First-principles data

According to ωB97M-V//r²SCAN+rVV10, the reaction Hf* + 4 Cl* + CH3OH(g) → Hf vacancy + HfCl3(OCH3)(g) + HCl(g) at a top Hf atom (originally bonded to 4 O and 3 Cl) on chlorinated monoclinic HfO2(-111), with 9.2 Cl per nm² (1.31 nm² cell) (remark: r2SCAN+rVV10 missed its lab check on which materials etch; includes the strain of a crowded layer; may include a rearrangement of the surface) has an overall reaction energy per atom removed of 1.79 eV.
At the ωB97M-V//r²SCAN+rVV10 level, the reaction Al* + 3 F* + CH3OH(g) → Al vacancy + AlF2(OCH3)(g) + HF(g) at a top Al atom (originally bonded to 2 O and 2 F) on a-Al<sub>2</sub>O<sub>3</sub> with 7.2 F/nm² (1.11 nm² supercell) (remark: r2SCAN+rVV10 missed its lab check on which materials etch; one patch of a glass that a learned potential made; the surface is metastable, as it has a lower form) shows an overall reaction energy per atom removed of 3.62 eV.
At the HSE06-D3(BJ)//r²SCAN+rVV10 level, the reaction Ga* + 3 Hacac(g) → Ga vacancy holding 3 H + Ga(acac)3(g) at a top Ga atom (originally bonded to 3 O) on clean β-Ga<sub>2</sub>O<sub>3</sub>(010) surface (1.37 nm² supercell) (remark: r2SCAN+rVV10 missed its lab check on which materials etch; the surface is metastable, as it has a lower form) shows an overall reaction energy per atom removed of -3.80 eV.
According to r²SCAN+rVV10, the etch reaction ZrF4(s) + CO(g) → ZrF4(CO)(g) of ZrF<sub>4</sub> bulk phase (C2/c) has an overall reaction energy per atom removed of 2.25 eV.
According to r²SCAN+rVV10, the reaction Mg* + 2 F* + 2 Hacac(g) → Mg vacancy + Mg(acac)2(g) + 2 HF(g) at a top Mg atom (originally bonded to 5 F) on MgF<sub>2</sub>(110) surface (1.58 nm² supercell) (remark: this method missed its lab check on which materials etch) has an overall reaction energy per atom removed of 4.62 eV.
According to r²SCAN+rVV10, the reaction Cd* + 2 F* + CH3COOH(g) → Cd vacancy + CdF(CH3COO)(g) + HF(g) at a top Cd atom (originally bonded to 7 F) on CdF<sub>2</sub>(111) surface (1.50 nm² supercell) (remark: this method missed its lab check on which materials etch) has an overall reaction energy per atom removed of 4.43 eV.
At the r²SCAN+rVV10 level, the reaction Ga* + 3 F* + Hhfac(g) → GaF2(hfac)(g) + HF(g) at the added Ga atom (originally bonded to 6 F) on GaF3(01-12) with one added GaF3 unit (2.01 nm² cell) (remark: this method missed its lab check on which materials etch) shows an overall reaction energy per atom removed of 2.14 eV.
At the rev-vdW-DF2//r²SCAN+rVV10 level, the etch reaction LiF(s) + 2 CO(g) → LiF(CO)2(g) of LiF bulk phase (Fm-3m) (remark: only r2SCAN+rVV10 has a lab check's verdict) shows an overall reaction energy per atom removed of 2.03 eV.
According to ωB97M-V//r²SCAN+rVV10, the etch reaction ScF3(s) + 2 HI(g) → ScFI2(g) + 2 HF(g) of ScF<sub>3</sub> bulk phase (Pm-3m) (remark: only r2SCAN+rVV10 has a lab check's verdict) has an overall reaction energy per atom removed of 4.22 eV.
At the RPBE//r²SCAN+rVV10 level, the etch reaction HfF4(s) + 4 CH3OH(g) → Hf(OCH3)4(g) + 4 HF(g) of HfF<sub>4</sub> bulk phase (C2/c) (remark: only r2SCAN+rVV10 has a lab check's verdict) shows an overall reaction energy per atom removed of 2.59 eV.
According to HSE06-D3(BJ)//r²SCAN+rVV10, the reaction La* + 3 F* + HBr(g) → La vacancy + LaF2Br(g) + HF(g) at a top La atom (originally bonded to 9 F) on LaF<sub>3</sub>(0001) surface (1.33 nm² supercell) (remark: r2SCAN+rVV10 missed its lab check on which materials etch) has an overall reaction energy per atom removed of 5.72 eV.
According to HSE06-D3(BJ)//r²SCAN+rVV10, the etch reaction LaCl3(s) + 2 Hhfac(g) → LaCl(hfac)2(g) + 2 HCl(g) of LaCl<sub>3</sub> bulk phase (P63/m) (remark: only r2SCAN+rVV10 has a lab check's verdict) has an overall reaction energy per atom removed of 2.68 eV.
At the rev-vdW-DF2//r²SCAN+rVV10 level, the reaction Zr* + 4 F* + 2 CO(g) → Zr vacancy + ZrF4(CO)2(g) at a top Zr atom (originally bonded to already come out onto the surface, 6.4 Å from its site, and has 6 F) on F-terminated m-ZrO<sub>2</sub>(-111) (18.0 F nm⁻²) (after surface restructuring, in a cell of 1.33 nm²) (remark: not checked against measurements; the surface has many rebuilt forms, and lower ones may exist; the surface is metastable, as it has a lower form) shows an overall reaction energy per atom removed of 1.53 eV.
According to HSE06-D3(BJ)//r²SCAN+rVV10, the etch reaction MgCl2(s) + 2 Hacac(g) → Mg(acac)2(g) + 2 HCl(g) of MgCl<sub>2</sub> bulk phase (R-3m) (remark: only r2SCAN+rVV10 has a lab check's verdict) has an overall reaction energy per atom removed of 1.68 eV.
At the HSE06-D3(BJ)//r²SCAN+rVV10 level, the etch reaction SnF4(s) + Hhfac(g) → SnF3(hfac)(g) + HF(g) of SnF<sub>4</sub> bulk phase (I4/mmm) (remark: only r2SCAN+rVV10 has a lab check's verdict) shows an overall reaction energy per atom removed of 1.58 eV.
At the HSE06-D3(BJ)//r²SCAN+rVV10 level, the reaction Hf* + 4 F* + 4 Al(CH3)3(g) → Hf vacancy + Hf(CH3)4(g) + 4 AlF(CH3)2(g) at a top Hf atom (originally bonded to 6 F) on amorphous HfF<sub>4</sub> (a-HfF<sub>4</sub>) (1.39 nm² supercell) (remark: r2SCAN+rVV10 missed its lab check on which materials etch; one site of one small amorphous model) shows an overall reaction energy per atom removed of 3.91 eV.
According to r²SCAN+rVV10, the reaction Zn* + 2 F* + CH3OH(g) → Zn vacancy + ZnF(OCH3)(g) + HF(g) at a top Zn atom (originally bonded to 4 F and 1 O) on fluorinated wurtzite ZnO(10-10), with 11.9 F per nm² (1.34 nm² cell) (remark: this method missed its lab check on which materials etch; the surface is metastable, as it has a lower form) has an overall reaction energy per atom removed of 3.12 eV.
At the RPBE//r²SCAN+rVV10 level, the reaction Al* + 3 F* + 2 HBr(g) → Al vacancy + AlFBr2(g) + 2 HF(g) at a top Al atom (originally bonded to 5 F) on α-AlF3(01-12) at its fivefold site (1.92 nm² cell) (remark: r2SCAN+rVV10 missed its lab check on which materials etch) shows an overall reaction energy per atom removed of 3.63 eV.
According to rev-vdW-DF2//r²SCAN+rVV10, the reaction Ni* + 2 Cl* + PMe3(g) → Ni vacancy + NiCl2(PMe3)(g) at a top Ni atom (originally bonded to 5 Cl) on NiCl<sub>2</sub>(10-14) surface (1.44 nm² supercell) (remark: not checked against measurements; a structure isn't fully relaxed; another spin state is close in energy; its electronic state is in doubt) has an overall reaction energy per atom removed of 0.81 eV.
According to ωB97M-V//r²SCAN+rVV10, the reaction Ti* + 4 F* + 4 Hacac(g) → Ti vacancy + Ti(acac)4(g) + 4 HF(g) at a top Ti atom (originally bonded to 4 O and 2 F) on anatase TiO<sub>2</sub>(101) covered with 10.3 F per nm² (1.16 nm² supercell) (remark: r2SCAN+rVV10 missed its lab check on which materials etch) has an overall reaction energy per atom removed of 4.97 eV.
At the ωB97M-V//r²SCAN+rVV10 level, the reaction In* + 3 HCOOH(g) → In vacancy holding 3 H + In(HCOO)3(g) at a top In atom (originally bonded to 5 O) on clean bixbyite In<sub>2</sub>O<sub>3</sub>(111) (1.78 nm² supercell) (remark: r2SCAN+rVV10 missed its lab check on which materials etch; the last uptake includes an O atom's return to its site) shows an overall reaction energy per atom removed of -0.82 eV.
According to rev-vdW-DF2//r²SCAN+rVV10, the reaction Y* + 3 F* + 3 Hacac(g) → Y vacancy + Y(acac)3(g) + 3 HF(g) at a top Y atom (originally bonded to 8 F) on YF<sub>3</sub>(010) surface (1.66 nm² supercell) (remark: r2SCAN+rVV10 missed its lab check on which materials etch) has an overall reaction energy per atom removed of 4.48 eV.
At the RPBE//r²SCAN+rVV10 level, the etch reaction SrF2(s) + CH3OH(g) → SrF(OCH3)(g) + HF(g) of SrF<sub>2</sub> bulk phase (Fm-3m) (remark: only r2SCAN+rVV10 has a lab check's verdict) shows an overall reaction energy per atom removed of 4.02 eV.
At the ωB97M-V//r²SCAN+rVV10 level, the reaction Hf* + 4 F* + CH4(g) → Hf vacancy + HfF3(CH3)(g) + HF(g) at a top Hf atom (originally bonded to 6 F) on amorphous HfOF2 (1.39 nm² cell) (remark: r2SCAN+rVV10 missed its lab check on which materials etch; one site of one small amorphous model) shows an overall reaction energy per atom removed of 5.26 eV.